First-principles data

Crystal; Symmetry; Theory; Remark; Excess enthalpy over a mechanical mixture of P4/mmm MnFe2Al3 and P4/mmm MnFe2In3 [meV per atom]
Mn-Fe-Al-In compound MnFe2Al2In; I4/mmm; LDA; doubtful: it includes the strain energy of another functional's geometry; 42.27